First-principles data

[HSE06] MgO [Fm-3m, no. 225], V(Mg), charge +1, spin 3/2, about C2v symmetry, nucleus: Mg with 6 O at 2.06 to 2.13 Å, 2.12 Å from the atom with the most spin, mean of 2 alike (remark: HSE06, which gave the structure, may spread the hole too far; the isotropic part lacks core polarization): ²⁵Mg A-tensor eigenvalue closest to zero = 1.16 MHz, intermediate-magnitude principal value of the ²⁵Mg hyperfine tensor = 1.22 MHz, magnesium-25 hyperfine interaction along the principal axis of strongest coupling = 1.41 MHz